formula	space group	theory	remark	result
PtTi$_5$O$_{12}$ (110)	P2/c	PET-MAD, on structures that it relaxed and DFT didn't	on (110), O next to Pt, H to O	barrier to splitting adsorbed H2O by a learned potential, which relaxed the structures 0.20 eV; transition-state energy for splitting H2O by a learned potential, which relaxed the structures -1.72 eV; energy of H2O's fragments side by side by a learned potential, which relaxed the structures -1.74 eV
Ta$_{10}$NbPd (100)	P4/mmm	PET-MAD, on structures that it relaxed and DFT didn't	on the Ta5Pd side of (100), O next to Ta, H to Pd and Ta	barrier to splitting adsorbed H2O by a learned potential, which relaxed the structures 0.34 eV; transition-state energy for splitting H2O by a learned potential, which relaxed the structures -0.57 eV